First-principles data

Calculations on a neutral Al interstitial in In3Al2AsSb4 (space group C2) (30-atom cell, from the pure elements) with MACE-MPA-0 (machine-learned potential) yield a defect formation energy of 1.40 eV.

With rev-vdW-DF2, we obtain for RbSnCl3(010) (space group #38) (7.6 Å thin film) (remark: doubtful: the cells may differ in a second way, such as a distortion that only some of them made, so their differences needn't come from the stated change) an ionization potential (IP) of 5.82 eV.

Calculations on neutral Mg on the Ni site (Mg_{Ni}) in Mg4NiCu2 (space group #166) (28-atom host supercell) with DFT-LDA yield a density of states N(E) averaged over approximately E_F ± 0.4 eV of 0.342 states/eV per atom.

Calculations on P substituting for N (next to 2 Ga and 2 In) in InGa3N4 (space group Pmm2) (1 in 16) with GGA-PBEsol yield a substitutional energy of 1.69 eV.

With GGA-PBEsol, we obtain for ScRhCuAl (space group F-43m) a formation enthalpy of -0.68 eV per atom.

Calculations on La4SnPb3O4 (space group #107) with HISS yield a LaSnO–LaPbO mixing energy (P4/nmm endmembers as reference) of 1.460 meV per atom.

With GGA-PBEsol, we obtain for Zr3V2C5 (space group #166) (remark: doubtful: the cell's symmetry or starting geometry may have kept it from a lower structure) a density of states N(E) averaged over approximately E_F ± 0.4 eV of 0.387 states/eV per atom.

With SCAN+rVV10, we obtain for Sc4TiIr5(101) (space group #123) (12.2 Å thin film) a density of states N(E) averaged over approximately E_F ± 0.2 eV of 0.492 states/eV per atom.

With HSE, we obtain for Si4C3Ge (space group Pmn21) a density of states N(E) averaged over approximately E_F ± 0.4 eV of 0.092 states/eV per atom.

With GGA-PBEsol, we obtain for a (100)-oriented film of CaAgCuSi2 (slab thickness of about 8 Å) a length of lattice vector a of 4.111 angstrom, a b-axis lattice constant of 10.16 angstrom, an average nearest-neighbour interatomic distance of 2.507 angstrom and a z_max − z_min of the atomic positions of 6.478 angstrom.

With HISS, we obtain for a neutral Si vacancy (next to 2 Si, 2 Ti and 2 V) in TiTa2VSi8 (space group C2) (36-atom cell) a density of states N(E) averaged over approximately E_F ± 0.4 eV of 0.271 states/eV per atom.

With GGA-PBEsol, we obtain for CaLa2Cu2O6 (space group #139) an average volume per atom of 12.5 Å³ per atom.

With HSE, we obtain for a neutral Sb-on-P antisite (site 1 of 2) in In5P3Sb2 (space group C2) (30-atom cell, from the pure elements) (remark: doubtful: it includes the strain energy of another functional's geometry) a defect formation energy of 0.33 eV.

Calculations on an In atom occupying a Si lattice site (In_{Si}) in stannite Cu2HgSiTe4 (space group #121) (on 1 of 5 sublattice sites) with r2SCAN+SOC (remark: doubtful) yield a substitutional energy of -0.86 eV.

Calculations on the (11-20) surface of Ti2RhN (space group R-3m) (4.4 Å film) with GGA-PBEsol yield a density of states N(E) averaged over approximately E_F ± 0.2 eV of 1.001 states/eV per atom.

With TM, we obtain for FeCo9 (space group #187) a density of states N(E) averaged over approximately E_F ± 0.4 eV of 0.958 states/eV per atom, a spin polarisation in the vicinity of the Fermi level of -56.72 % and a largest local spin magnetic moment μ_spin of 2.351 μB.